[RPBE + transition-state theory with r2SCAN vibrations] RhSi in Pnma, Rh-rich by 0.2 at.% (remark: the same calculation in r2SCAN missed its lab check on diffusion in compounds; a lower path may exist): diffusion activation energy Q of Rh along [100] for net transport, not tracer diffusion, at 300 °C = 1.37 eV, base-10 logarithm of the net-transport diffusion coefficient of rhodium along [100], as distinct from its tracer value, in cm²/s at 100 °C = -24.7, base-10 logarithm of the net-transport diffusion coefficient of rhodium along [100], as distinct from its tracer value, in cm²/s at 300 °C = -18.2, base-10 logarithm of the net-transport diffusion coefficient of rhodium along [100], as distinct from its tracer value, in cm²/s at 400 °C = -16.5